First-principles data

Formula, Case, Method, Remark, Result
"double-layer WSSe with AbA BcB stacking order and Se-terminated outer surfaces (planes Se, W, S, S, W, Se)", "biaxially strained by -2%, stacking written from the bottom layer up, anion sites capitalized", optB86b-vdW, not checked against measurements; sensitive to the choice of valence shells, perpendicular distance between facing atomic planes of neighbouring layers 3.055 Å
V_O+H near the interface of the HfO2/SiO2/Si(001) stack (model 2), "0.0 Å deep in Si, interface 1, top SiO2/Si(001) interface", r²SCAN, one site in one model; shallow levels aren't counted, stable charge state at the Si VBM 1 e; most stable charge state for a Fermi level at the Si conduction-band edge -1 e
amorphous SiO2 with 4.1 OH per nm², "reaction (O)2GaMe* + H2O → (O)2Ga(OH)* + CH4 (co-reactant's ligand exchange; following O-H* + GaMe3 → O-GaMe2* + CH4 and then O-H* + O-GaMe2* → (O)2GaMe* + CH4; the grafted Ga is bonded to two O of the surface), 1.45 nm² cell", transition-state theory on rev-vdW-DF2//r2SCAN+rVV10, r2SCAN+rVV10 missed its lab check on barriers; one patch of a glass that a learned potential made, lg(r/s⁻¹) per vacant site for reaction from the gas phase at 200 °C and 1 Torr -4.4; lg(r/s⁻¹) per vacant site for reaction from the gas phase at 300 °C and 1 Torr -3.2; lg(r/s⁻¹) per vacant site for reaction from the gas phase at 400 °C and 1 Torr -2.3; log_10 k(100 °C) for barrier crossing by the adsorbed reactant (k in s⁻¹) -7.8; log_10 k(200 °C) for barrier crossing by the adsorbed reactant (k in s⁻¹) -3.4; log_10 k(300 °C) for barrier crossing by the adsorbed reactant (k in s⁻¹) -0.5
amorphous indium gallium oxide with an atomic In:Ga ratio of 1:5, "Ga atom (with a share of the trapped electrons; neighbours O at 1.84, 1.90 and 1.94 Å; nearest metal Ga at 2.42 Å; 1.64 Å from the defect) at an O vacancy (charge 0; the missing O was bonded to 3 Ga; nearest metals Ga at 1.5 Å, Ga at 1.6 Å, Ga at 2.3 Å, In at 3.5 Å and Ga at 3.7 Å)", HSE06 ΔSCF on r2SCAN geometries, not checked against measurements; a learned potential made the glass, core-electron binding energy shift ΔCEBE of Ga 2p from the Ga mean in the defect-free film -0.31 eV